DFT results

compound & symmetry & system & functional & result & observed \\
\hline
LiGaGeSe4 & I-4 & - & the study of doping limits (r2SCAN+rVV10, against HSE06's band edges) & p-type pinning level E_pin − E_VBM 0.73 eV; n-type Fermi-level limit below EC 0.93 eV; lower of the n-type and p-type doping limits 0.73 eV & - \\
NaLi2Tl3Cu2In2S10 & C2 & - & r2SCAN & E_form -0.71 eV/atom & - \\
Sr2TaO4 & I4/mmm & - & r2SCAN+rVV10 & volume 14.4 Å3/atom & - \\
YVO4 & I41/amd & - & r2SCAN & mass density 4.24 g/cm³; energy above the convex hull of competing phases -203 meV/atom; atomization energy per atom 6.64 eV/atom & density = 4.22 g/cm³ (298 K) \\
Ga2AlGe3As3O18 & P4_2nm & - & r2SCAN+rVV10 & E_form -1.89 eV/atom & - \\
Ba7Ru8O32 & P-4 & - & r2SCAN & E_form -1.68 eV/atom & - \\
lead monoxide & Cmcm & - & r2SCAN+rVV10 & E_form -1.23 eV/atom & PbO (phase not stated): formation enthalpy = -50.8 kcal/mol \\
Sr3BSbN2 & Pm-3m & - & r2SCAN with spin-orbit coupling & VB-edge spin splitting Δv from r2SCAN 0.000 meV; linear spin-splitting coefficient at the valence band maximum (r2SCAN) 0.00 eV Å; proportion of Rashba-type spin texture at the VB edge calculated with r²SCAN 0.00 %; CBM spin splitting (r2SCAN) 0.000 meV; linear spin-splitting coefficient at the conduction band minimum (r2SCAN) 0.00 eV Å & - \\
NaGaTe2 & I4/mcm & - & r2SCAN & mass density 4.96 g/cm³; energy above the convex hull of competing phases 8 meV/atom; atomization energy per atom 2.83 eV/atom & - \\
Ca3SbN & Pm-3m & spin polarisation off & r2SCAN & mass density 3.73 g/cm³; atomization energy per atom 4.02 eV/atom & - \\
Ca4Be3(SeO4)F12 & P-4 & - & HSE06 & theoretical direct band gap 7.37 eV & - \\
Ta4MoS10 & Cm & - & r2SCAN+rVV10 & E_form -1.17 eV/atom & - \\
Ba3ScRuAsO4 & P4/nmm & - & r2SCAN+rVV10 & net magnetic moment μ 0.00 Bohr magnetons per atom & - \\
In2Ti3N4 & P-3m1 & neutral vacancy on the In sublattice & LDA & net magnetic moment of the vacancy supercell relative to the pristine supercell 0.00 Bohr magnetons & - \\
Mg2BN2Cl & P-6m2 & - & r2SCAN+rVV10 & theoretical VBM–CBM gap 3.30 eV & - \\
BaGa2Te2Se2 & Cccm & - & HSE06 & theoretical VBM–CBM gap 1.84 eV & - \\